DFT results

## 4H-SiC [P6_3mc], V_Si-C_Si associate, 4H polytype, charge -1, spin 3/2, on the hexagonal site of Si and the quasi-cubic site of Si, about Cs symmetry, nucleus: Si with 4 C at 1.87 to 1.92 Å, 1.88 Å from the atom with the most spin, mean of 2 alike
HSE06 results
remark: the isotropic part lacks core polarization
²⁹Si HFC A_xx (principal value of smallest magnitude): 11.9 MHz
²⁹Si hyperfine parameter A_2 (principal values ordered by magnitude): 12.1 MHz
²⁹Si HF tensor principal value A_ii (largest in magnitude): 12.9 MHz

## c-Si, point defect Tc_Si, charge 0, spin 1/2, about D2d symmetry, nucleus: Si with 3 Si at 2.36 Å and 1 Tc at 2.37 Å, 2.37 Å from the atom with the most spin, mean of 4 alike
HSE06 results
remark: the isotropic part lacks core polarization
²⁹Si HFC A_xx (principal value of smallest magnitude): 37.3 MHz
²⁹Si hyperfine parameter A_2 (principal values ordered by magnitude): 39.4 MHz
²⁹Si HF tensor principal value A_ii (largest in magnitude): 45.1 MHz